Calculated properties

At the PET-OMat-S (machine-learned potential) level, Al12Sc3ZrHf4 (#1) shows an energy of formation of -0.44 eV/atom.
At the HSE level, a neutral Hg-on-S antisite defect (Hg_S) (next to 3 Hg and 1 Zn) in Zn2HgSSe2 (#6) (24-atom supercell) (remark: doubtful) shows a theoretical gap between filled and empty levels of 0.078 eV.